V_O–N complex near the a-HfO₂/a-InGa₃Zn₂O₈ interface, 1.0 Å from interface 1 on the amorphous HfO₂ side by r2SCAN (remark: one site in one model; shallow levels aren't counted; the defect moves or rebonds away from this site; includes a wider rearrangement of the stack; a more oxidized form may be more stable) => stable charge with the Fermi level at the VBM of amorphous InGa3Zn2O8 5 e
nitrogen substituting for oxygen near the interface of amorphous Al₂O₃ on amorphous InGa₃Zn₂O₈, 2.5 Å from interface 1 on the amorphous InGa₃Zn₂O₈ side by HSE06 (remark: one site in one model; shallow levels aren't counted; includes a wider rearrangement of the stack; a more oxidized form may be more stable) => stable charge with the Fermi level at the VBM of amorphous InGa3Zn2O8 5 e, stable charge with the Fermi level at the CBM of amorphous InGa3Zn2O8 -1 e